First-principles data

## amorphous SiO2 with 4.1 OH per nm², reaction O-H* + Ta(NtBu)(NMe2)3 → O-Ta(NtBu)(NMe2)2* + HNMe2 (Ta(NtBu)(NMe2)3 = (tert-butylimido)tris(dimethylamido)tantalum), 1.45 nm² cell
r2SCAN+rVV10 results
remark: not checked against measurements; one patch of a glass that a learned potential made; the slab has a lower form
energy change of reaction from isolated reactants to adsorbed products: -2.13 eV
energy of the separated products relative to the separated reactants: -1.34 eV
reaction energy between isolated reactants and isolated products, surface annealed: -1.51 eV
product desorption energy: 0.79 eV

## indium gallium zinc oxide in P2/m, nearest-neighbor N_O–Zn_Ga pair, Ga and Zn ordered in rows, charge +1, spin 1/2, on the O site with 2 Ga and 2 Zn at a mean 1.99 Å, about Cs symmetry, nucleus: In with 6 O at 2.11 to 2.21 Å, 2.97 Å from the atom with the most spin
PBEsol on HSE06 geometries results
remark: this charge is never the stable one; the isotropic part lacks core polarization
isotropic hyperfine coupling constant a_iso for ¹¹⁵In: -38.5 MHz
¹¹⁵In anisotropic HF coupling A_aniso (A∥ = A_iso + 2A_aniso): -0.62 MHz